Calculated properties

At the PBEsol+DMFT level, L10 PtMn (remark: not the ground state) shows a largest paramagnetic-state d-shell local moment at long times of 3.901 μ_B and an instantaneous d-shell moment (maximum over sites) of 4.009 μ_B. According to PBEsol+DMFT, O incorporated on the B sublattice in tetragonal dichromium boride (doped with 25% oxygen) has a largest paramagnetic-state d-shell local moment at long times of 0.292 μ_B and an instantaneous d-shell moment (maximum over sites) of 1.958 μ_B. According to PBEsol+DMFT, neutral Cr on the Pt site (next to 4 Cr and 8 Pt) in CrPt6Au (P4/mmm, No. 123) (periodic cell with 32 atoms) has a largest paramagnetic-state d-shell local moment at long times of 3.162 μ_B and an instantaneous d-shell moment (maximum over sites) of 3.483 μ_B. According to PBEsol+DMFT, Co incorporated on the Sn sublattice in IrSn2 (Fm-3m, No. 225) (site fraction 1/16) has a largest paramagnetic-state d-shell local moment at long times of 1.366 μ_B and an instantaneous d-shell moment (maximum over sites) of 1.826 μ_B. At the PBEsol+DMFT level, Hf6TiN7 (R-3m) shows a largest paramagnetic-state d-shell local moment at long times of 0.070 μ_B and an instantaneous d-shell moment (maximum over sites) of 1.428 μ_B. At the PBEsol+DMFT level, NiZrGeAs (P4/nmm, No. 129) shows a largest paramagnetic-state d-shell local moment at long times of 0.135 μ_B, an instantaneous d-shell moment (maximum over sites) of 0.979 μ_B and a mass enhancement m*/m of 1.235. According to PBEsol+DMFT, Ba3Ru2O7 (I4/mmm) has a largest paramagnetic-state d-shell local moment at long times of 1.236 μ_B and an instantaneous d-shell moment (maximum over sites) of 1.851 μ_B. According to PBEsol+DMFT, FePdNi (P-6m2, No. 187) has a largest paramagnetic-state d-shell local moment at long times of 2.709 μ_B and an instantaneous d-shell moment (maximum over sites) of 2.867 μ_B.